First-principles data

formula, case, theory, remark, result
hydroxylated α-cristobalite SiO2(101) with 4.9 single silanols per nm², "reaction O-H* + Si2Cl6 → O-Si(SiCl3)Cl2* + HCl (first ligand exchange; SiCl3 = trichlorosilyl), 1.63 nm² slab cell", RPBE//r2SCAN+rVV10, r2SCAN+rVV10 missed its lab check on barriers, "transition-state energy relative to the adsorbed state 1.00 eV; transition-state energy relative to the separated reactants 1.51 eV; reverse reaction barrier relative to the adsorbed product state 1.03 eV; energetic span of the reaction path, desorption included (largest rise from any state to a later one) 1.51 eV"
H-covered Si(110), "reaction SnCl2(g) + H* → SnHCl2* (insertion in a surface bond) at a surface Si atom, 1.25 nm² cell", HSE06-D3(BJ)//r2SCAN+rVV10, not checked against measurements, transition-state energy above the adsorbed reactants 1.68 eV; transition-state energy relative to the separated reactants 0.94 eV; ΔE‡_rev 1.60 eV; largest energy rise from any state to any later state along the reaction coordinate 1.68 eV